| Crystal | Case | Method | Remark | Vacuum work function [eV] |
|---|---|---|---|---|
| Nb2Se2STe | sheet, +2% uniaxial strain in its plane, at right angles to a shortest lattice vector | DFT (PBEsol) | doubtful | 5.30 |